Computed values

* Cu Σ3(111) grain boundary with O at interstitial site 3 (2-fold supercell): r2SCAN (our DFT code, on a learned potential's structure, mesh ang: 28, transmission mesh ang: 130) area-specific resistance (ASR) 1.180 fΩ m²
* oxygen chemisorbed on a one-atom-thick technetium overlayer on copper on the (0001) face of ruthenium: the mean of r2SCAN and BEEF-vdW ΔE<sub>ads</sub>(O, θ = 1/4 ML) -3.71 eV, ΔΦ at 1/4 ML -0.06 eV, layer inversion energy for the two outermost layers under adsorbed oxygen 0.083 eV per atom
* Sb in a void of the film (site 1, with 4 Ti and 5 Si as neighbours) at a contact of amorphous Ti0.50Si0.50 on Si, sample 23: r2SCAN (VASP, relaxed) energy change on segregation from the bulk -0.94 eV, change in n-type Schottky barrier height -0.114 eV, dopant-induced volume change ΔV 16.3 Å3
* oxygen adsorbed on Ir(111) after dosing 30 L O<sub>2</sub> at 200 K: PET-MAD (a learned potential) adsorption energy of the last O atoms added -0.84 eV, integral adsorption energy per O atom -2.33 eV
* O adlayer on a monolayer Pd film on Ir(111) under an imposed strain of +1%: the mean of r2SCAN and BEEF-vdW ΔE<sub>ads</sub>(O, θ = 1/4 ML) -1.06 eV, ν<sub>⊥</sub>(O) at 1/4 ML 449 cm⁻¹, layer inversion energy for the two outermost layers under adsorbed oxygen 0.059 eV per atom
* As substituting for Si in atomic layer 2 (site 3, coordinated by 1 Ti, 3 Ge and 1 Si) in sample 4 of an amorphous Ti<sub>0.33</sub>(Si,Ge)0.67 contact on Si<sub>0.5</sub>Ge<sub>0.5</sub>: HSE06 (VASP, unrelaxed, k points: 2) energy change on segregation from the bulk -0.41 eV, change in n-type Schottky barrier height -0.370 eV
* F-doped Co Σ19(331) grain boundary (large-volume substitutional site): r2SCAN (our DFT code, cutoff ev: 600, lead ang: 28) area-specific resistance (ASR) 1.544 fΩ m²
* Si hopping along O-Si⁴⁺-O at a Si(001)/SiO2 interface, model A (around 16: Si-O-Si 140° and 162°): HSE06 (VASP, on relaxed structures) reaction energy of the hop 1.14 eV
* Ru (10-12) GB co-doped with C (interstitial position 1) and S (large-volume substitutional position): r2SCAN excess free volume 1.42 Å, area-specific resistance (ASR) 0.871 fΩ m²
* Σ13(510) grain boundary in Cu with C at interstitial site 1, O at the roomy substitutional site and a vacancy at the tight site: r2SCAN (our DFT code, on a learned potential's structure, coarse mesh) segregation energy normalised per defect -0.86 eV
* chemisorbed oxygen on Tc(0001) with -1% lattice strain: the mean of r2SCAN and BEEF-vdW ΔE<sub>ads</sub>(O, θ = 1/4 ML) -3.54 eV, ΔΦ at 1/4 ML 0.37 eV, layer inversion energy for the two outermost layers under adsorbed oxygen 0.00 eV per atom
* O adsorbed on monolayer Rh on Ir(111) after exposure to 30 L of O<sub>2</sub> at 200 K: kinetic Monte Carlo on BEEF-vdW (VASP) oxygen coverage θ<sub>O</sub> 0.49 ML
* oxygen adsorbed on Mo(110) after dosing 1000 L O<sub>2</sub> at 250 K: r2SCAN (VASP) adsorption energy of the last O atoms added -3.38 eV, integral adsorption energy per O atom -3.95 eV
* selenium diffusion step along Si⁰-Si²⁺-O with the Si⁰ replaced by Ge (entry 21, 2.35 Å Si-Si bond, 142° Si-O-Si angle) in model B of the -1.5%-strained Si(001)–SiO<sub>2</sub> boundary: HSE06 reaction energy of the hop 2.53 eV, migration barrier height ΔE<sub>m</sub> 3.52 eV
* Σ5(310) tilt GB of Cu: r2SCAN (CP2K, on a learned potential's structure, transmission mesh ang: 130) area-specific resistance (ASR) 0.15 fΩ m²
* (10-15) grain boundary in ruthenium doped interstitially with sulfur at position 2: HSE06 (our DFT code, on a learned potential's structure, mesh ang: 32) segregation energy normalised per defect -2.28 eV